Calculated properties

compound  space group  functional  result
Na2HfWO6  R-3  DFT (r2SCAN)  n-type DOS effective mass 3.5 m_e; NC (300 K) 1.6e+20 per cm³; energy separation between the two lowest conduction bands 0.00 eV; effective mass (holes) 4.4 m_e; hole DOS mass mdh 16 m_e; effective density of states at the valence band edge at room temperature 1.6e+21 per cm³
Ta₄NbIn  C2/m  DFT (r2SCAN)  V/N 18.6 Å3/atom
ScSbO₄  Cmmm  DFT (r2SCAN)  average partial charge on scandium by Bader partitioning 2.15 e; average partial charge on antimony by Bader partitioning 3.08 e; average partial charge on oxygen by Bader partitioning -1.31 e
La₂Ni₄AgGe₃  P4̄m2  DFT (r2SCAN)  ε2 at 0.5 eV excluding the intraband (Drude) term 70; ε2 at 0.75 eV excluding the intraband (Drude) term 31; ε2 at 1 eV excluding the intraband (Drude) term 22; ε2 at 1.25 eV excluding the intraband (Drude) term 20; ε2 at 1.5 eV excluding the intraband (Drude) term 17; ε2 at 2 eV excluding the intraband (Drude) term 18
Ba3Zn2Al4  P-6m2  DFT (r2SCAN)  net spin moment 0.02 μB/atom
Ca6Ga2N  Fm-3m  DFT (r2SCAN)  lightness (L*) 73; a* (CIELAB colour) 0.00; colour coordinate b* 8; CIE 1976 a,b chroma 8
WPd₂Cu  P4/mmm  DFT (r2SCAN)  real part of the dielectric function at 633 nm -0.89; optical dielectric constant (imaginary part, 633 nm) 27
Zr₃Zn₃Ga  Imm2  DFT (r2SCAN)  average partial charge on zirconium by Bader partitioning 1.16 e; average partial charge on zinc by Bader partitioning -0.88 e; average partial charge on gallium by Bader partitioning -0.86 e